Calculated properties

Li1 Rh3 [Imm2, orthorhombic] by LAK (remark: not checked against measurements) → ballistic conductance per unit area across the (001) plane 1.06 ×10¹⁵ S/m², ballistic conductance per unit area across the (100) plane 1.40 ×10¹⁵ S/m², ballistic conductance per unit area across the (010) plane 0.766 ×10¹⁵ S/m², ballistic conductance per unit area across the (110) plane 1.38 ×10¹⁵ S/m², ballistic conductance per unit area across the (101) plane 1.33 ×10¹⁵ S/m², ballistic conductance per unit area across the (011) plane 1.04 ×10¹⁵ S/m²